First-principles data

crystal, symmetry, system, functional, remark, result
LaMn₃Ge₂, P6₃/mmc, "Cu at the Mn position (7-fold site), x_Cu = 4.17%", r²SCAN, "doubtful: the cells may be in different spin or electronic states, so their differences needn't come from the stated change", lattice constant a 4.223 Å; lattice constant c 14.30 Å; mean distance from the doped site to its 7 nearest neighbours 2.531 Å; change in volume per atom -3.455 %
ordered In₀.₅Al₀.₅S, C2/m, "Cl at the S position (2-fold site), 1 out of 16", r²SCAN, -, lattice constant a 10.51 Å; lattice constant b 5.881 Å; lattice constant c 6.712 Å; mean distance from the doped site to its 2 nearest neighbours 2.306 Å; change in volume per atom 1.453 %
In4Ga4Se7Te, P1, "Cd substituting for In (site 1 of 4), 1 in 8", rVV10, -, lattice constant a 4.002 Å; lattice constant b 6.987 Å; lattice constant c 16.90 Å; mean distance from the doped site to its 4 nearest neighbours 2.692 Å; change in volume per atom -0.864 %
Ba₃Ti₂PbO₉, P3̄m1, -, HSE, -, lattice constant a 5.749 Å; lattice constant c 7.058 Å
Zr₁₀Ti₂PdIn₃, P4mm, middle pair, r²SCAN, -, lattice constant a 4.422 Å; lattice constant c 17.30 Å; shortest distance between the two Ti atoms 4.118 Å
Lu₂C₃N₆, R32, "As at the N position, 1 out of 18", HSE, -, lattice constant a 6.327 Å; lattice constant c 14.97 Å; mean distance from the doped site to its nearest neighbour 1.809 Å; change in volume per atom 1.893 %
Hg₇Se₂Te₅, Cm, "P at the Se position (site 1 of 2), 1 out of 6", r²SCAN, -, lattice constant a 7.874 Å; lattice constant b 4.544 Å; lattice constant c 26.30 Å; mean distance from the doped site to its 4 nearest neighbours 2.493 Å; change in volume per atom -1.011 %
MgZn₂WO₆, R3, -, r²SCAN, -, lattice constant a 5.166 Å; lattice constant c 13.82 Å
Cd₃Zn₃STe₅, P1, -, r²SCAN, -, lattice constant a 4.355 Å; lattice constant b 7.240 Å; lattice constant c 11.63 Å
Rb₂AgCoCl₆, Fm3̄m, "S at the Cl position, 1 out of 24", r²SCAN, "doubtful: the cells may be in different spin or electronic states, so their differences needn't come from the stated change", lattice constant a 9.992 Å; change in volume per atom 2.849 %
HfSnS₄, -, atomically thin sheet, HSE, -, lattice constant a 6.324 Å; lattice constant b 7.369 Å; height between the outermost atoms 2.907 Å
NbRuP, Pnma, -, r²SCAN, -, lattice constant a 6.344 Å; lattice constant b 3.718 Å; lattice constant c 7.167 Å; density 8.839 g/cm³; mean distance to the nearest neighbour 2.447 Å; shortest distance between two atoms 2.353 Å
FeZn6, Fm-3m, -, GGA-PBEsol, -, lattice constant a 7.332 Å
SrCaSiO4, P21/m, -, HSE, -, lattice constant a 5.469 Å; lattice constant b 5.659 Å; lattice constant c 6.707 Å
RhNiSi₂, P4mm, "Sb at the Si position (next to 4 Ni, 2 Rh and 4 Si), 1 out of 16", r²SCAN, -, lattice constant a 3.210 Å; lattice constant c 4.939 Å; mean distance from the doped site to its 10 nearest neighbours 2.658 Å; change in volume per atom 2.706 %
Ba₂In₂Bi₂P, C2/m, "Sn at the Bi position, 1 out of 8", r²SCAN, -, lattice constant a 13.16 Å; lattice constant b 4.375 Å; lattice constant c 8.623 Å; mean distance from the doped site to its 5 nearest neighbours 3.236 Å; change in volume per atom -0.613 %
Sc₂GeTe, R3̄m, "Sb at the Te position, 1 out of 7", r²SCAN, -, lattice constant a 4.011 Å; lattice constant c 20.11 Å; mean distance from the doped site to its 6 nearest neighbours 2.948 Å; change in volume per atom -0.197 %
Cs₂LiBi, Cmcm, "Te at the Bi position, 1 out of 8", r²SCAN, -, lattice constant a 11.88 Å; lattice constant b 9.035 Å; lattice constant c 6.835 Å; mean distance from the doped site to its 2 nearest neighbours 2.723 Å; change in volume per atom -0.520 %
Ba₂FeTaO₆, Fm3̄m, "Sn at the Fe position, 1 out of 4", r²SCAN, not the ground state, lattice constant a 8.157 Å; mean distance from the doped site to its 6 nearest neighbours 2.062 Å; change in volume per atom 1.516 %
Al₄Zr₂C₅, R3̄m, "Na at the Zr position, 1 out of 6", r²SCAN, -, lattice constant a 3.359 Å; lattice constant c 40.88 Å; mean distance from the doped site to its 6 nearest neighbours 2.499 Å; change in volume per atom 0.631 %
Pt₃B₂, R3̄c, -, r²SCAN, -, lattice constant a 5.912 Å; lattice constant c 12.17 Å
La7Ni16, Fmm2, "Pd substituting for Ni (6-fold site), 1 in 32", r²SCAN, -, lattice constant a 10.28 Å; lattice constant b 10.32 Å; lattice constant c 14.43 Å; mean distance from the doped site to its 6 nearest neighbours 2.597 Å; change in volume per atom 0.827 %
NbIr₂, P1̄, -, r²SCAN, -, lattice constant a 3.960 Å; lattice constant b 4.816 Å; lattice constant c 5.523 Å; density 17.19 g/cm³; mean distance to the nearest neighbour 2.717 Å; mean distance from Nb to its 12 nearest neighbours 2.809 Å
TaWMo₂Se₈, P6̄m2, "Cr at the Mo position, 1 out of 6", r2SCAN+rVV10, -, lattice constant a 3.340 Å; lattice constant c 26.09 Å; mean distance from the doped site to its 6 nearest neighbours 2.459 Å; change in volume per atom -0.531 %
RbK₂Cu₃As₂, R3̄m, -, r²SCAN, -, lattice constant a 5.788 Å; lattice constant c 20.71 Å
Ca2In5Ga, I4/mmm, "Sn substituting for In (next to 4 Ca, 2 Ga and 6 In), 1 in 20", r²SCAN, -, lattice constant a 6.506 Å; lattice constant c 9.394 Å; mean distance from the doped site to its 12 nearest neighbours 3.282 Å; change in volume per atom 0.209 %
ordered Ga₀.₅Al₀.₅Bi, R3m, "Te at the Bi position (next to 3 Al and 1 Ga), 1 out of 14", r²SCAN, -, lattice constant a 4.505 Å; lattice constant c 22.11 Å; mean distance from the doped site to its 4 nearest neighbours 2.796 Å; change in volume per atom 0.585 %
Ti₄Ir₃, P6₃/m, -, r²SCAN, -, lattice constant a 7.519 Å; lattice constant c 4.433 Å
Sr2PtNi3Ge4, C222, "Cu substituting for Ni (4-fold site), 1 in 9", r²SCAN, -, lattice constant a 5.947 Å; lattice constant b 5.994 Å; lattice constant c 10.00 Å; mean distance from the doped site to its 4 nearest neighbours 2.554 Å; change in volume per atom 0.465 %
FePtNi, P4mm, -, r²SCAN, -, lattice constant a 2.905 Å; lattice constant c 9.044 Å
Ga₄AlN₃P₂, C2, -, r²SCAN, -, lattice constant a 10.80 Å; lattice constant b 4.882 Å; lattice constant c 7.630 Å
Ta₅W₄Ru, -, "(110) slab, ~9 Å thick", GGA-PBEsol, -, lattice constant a 4.511 Å; lattice constant b 16.04 Å; mean distance to the nearest neighbour 2.691 Å; height between the outermost atoms 6.752 Å